We ran r²SCAN on the (10-11) facet of omega-hafnium and found that its surface energy γ is 2.01 J/m^2.

When Ca3UO6 (tricalcium uranate) (R-3) is calculated with r²SCAN, the highest principal lattice thermal conductivity (LTC) at 300 K from an r2SCAN phonon BTE calculation is 6.32 W/m·K.

When Ge1 In3 Na2 (P3m1) is calculated with r²SCAN, the density is 5.12 g/cm3, the energy above the convex hull of competing phases is 29 meV per atom, the energy of cohesion is 2.41 eV per atom and the density of states at the Fermi level is 0.28 per eV per atom.

We ran r²SCAN on C2 Hf3 O1 (C2/m) and found that its shear modulus is 161 GPa and its Young's modulus (Y) is 391 GPa.

When ordered TiSn1.5Si0.5 (Pmma) is calculated with the Boltzmann equation for a metal (r2SCAN, scaled by Ziman's formula, with PBEsol's spin-orbit correction), the r2SCAN Ziman electron-phonon resistivity at 77 K, SOC-corrected where applicable is 5.11 μΩ·cm.

We ran r²SCAN on the (100) facet of Fe2 Sc1 Si2 (Pbcm) (remark: may be polar) and found that its surface energy γ is 2.27 J/m^2.

When As1 Na1 Zn1 (Pnma) is calculated with a photodiode's simulation (drift-diffusion, with HSE06's gap and AMSET on r2SCAN's bands), the photodiode 3 dB bandwidth is 7.19 GHz, the bandwidth-efficiency product is 7.19 GHz, the saturation current density J_sat is 1236.3 A/cm² and the quantum efficiency η at λ = 193 nm is 100 %.

When the (001) surface of ZrGe2 (Cmcm) is calculated with r²SCAN, the vacuum work function is 4.25 eV.

When Cr1 Ga1 O6 Te1 (P4_2nm) is calculated with Boltzmann equation in r2SCAN+U, the coherence fraction κC/κL at 300 K (r2SCAN+U, BTE) is 1.14 % and the mean relative phonon linewidth at 300 K (r2SCAN+U) is 0.8 %.

When As2 Ga1 Ni7 (I4/mmm) is calculated with r²SCAN, the bulk modulus B is 181 GPa.

When Sb3 Sn3 Ti10 (P-62m) is calculated with r2SCAN+rVV10, the site magnetic moment (max.) is 0.42 Bohr magnetons, the magnetization is 0.09 T, the magnitude of the spin polarisation P at the Fermi energy is 2 % and the lowest energy among non-FM spin configurations, referenced to FM is 12 meV per magnetic atom.

When Dy1 O2 Rb1 (R-3m) is calculated with r²SCAN, the ΔHf is -2.98 eV per atom.

We ran HSE06+D3 on Sb4 Se3 (Pnma) and found that its volume is 29.0 A^3/atom.

We ran phonons alone in r2SCAN, at 300 K on Ag2 In1 (C2/c) and found that its r2SCAN electron mean free path at 300 K, including any spin-orbit correction is 15.4 nm and its intrinsic (phonon-limited) resistivity ρe-ph at T = 300 K (r²SCAN plus SOC correction, if any) is 7.21 μΩ·cm.

We ran r2SCAN+rVV10 on Gd1 I6 K3 (C2) and found that its density is 3.71 g/cm3, its energy above the convex hull of competing phases is 40 meV per atom and its energy of cohesion is 3.21 eV per atom.

When F4 Mn1 Tl1 (C2/c) is calculated with r2SCAN+U, with HSE06's ε∞, the highest Γ-point phonon frequency including LO–TO splitting is 674 cm-1 and the static birefringence is 1.08.

When As1 Ga1 Si1 (Imm2) is calculated with TASK, the calculated offset of the lowest direct gap above the band gap from the TASK meta-GGA is 0.22 eV.

We ran r²SCAN on Ca1 Sr1 Zn1 (P4/nmm) and found that its volume is 33.7 A^3/atom.

We ran r²SCAN on Th2Se3 (thorium sesquiselenide) (Pnma) and found that its ΔHf is -1.96 eV per atom. Experiment gives it a formation enthalpy of -1.94 eV/atom (298 K, static bomb calorimetry).

We ran r²SCAN on the (11-20) facet of Al3 Cu2 (P-3m1) and found that its vacuum work function is 4.56 eV.

When the (131) surface of V13Re2 (P-1) is calculated with r²SCAN, the surface energy γ is 2.76 J/m^2.

We ran r²SCAN on Ag1 F1 O1 (P-1) and found that its volume is 15.0 A^3/atom.

We ran r²SCAN on Er1 Rb1 Se3 Zn1 (Cmcm) and found that its density is 5.41 g/cm3 and its energy above the convex hull of competing phases is -11 meV per atom.

When the (101) facet of Cu1 La1 S3 Sr1 (Pnma) is calculated with r²SCAN, the ionisation energy is 4.62 eV.

We ran r2SCAN+rVV10 on In4 P4 S1 Zn1 (R3m) and found that its volume is 24.4 A^3/atom.

When O1 Ti3 Zn1 (Pm-3m) is calculated with r²SCAN, the ΔHf is -1.24 eV per atom.

We ran r²SCAN on Cu6SnGe (Pmm2) and found that its bulk modulus B is 133 GPa.

We ran optB86b-vdW on La2NBr2F (Ibam) and found that its magnetic moment per atom is 0.00 μB/atom.

When Be2 P4 Pb1 Si1 (I-4) is calculated with r²SCAN, the shear modulus is 58 GPa and the Young's modulus (Y) is 141 GPa.

When Ge1 Nb2 (Pnma) is calculated with r²SCAN, the rms Fermi velocity is 4.43 10⁵ m/s.

We ran Boltzmann equation in r2SCAN, with Ge's mass set to 28.1 on Al2 Ge1 Te1 (I-42d) (temperature: 300, mass of: Ge, mass: 28.1) and found that its wave-like tunneling fraction of the lattice thermal conductivity at 300 K from the Boltzmann transport equation in r2SCAN with the mass of one element altered is 1.00 %, its relative weight of four-phonon processes in the scattering of heat-conducting phonons at 300 K after changing the mass of one atomic species (r2SCAN Boltzmann transport) is 8.0 %, its Λ50 at 300 K (phonon BTE, r2SCAN, mass of one element changed) is 175.4 nm, its κph,a (300 K, r2SCAN BTE, modified mass for one atomic species) is 16.16 W/m·K, its κl,b (300 K, BTE, r2SCAN, mass substitution on one element) is 16.16 W/m·K and its r²SCAN Boltzmann transport lattice thermal conductivity κ_lat along c at 300 K with an artificial mass for one element is 14.36 W/m·K.

When Cl6 Cr1 F1 Li4 (R3m) is calculated with r2SCAN+U, the shear modulus is 11 GPa and the Young's modulus (Y) is 28 GPa.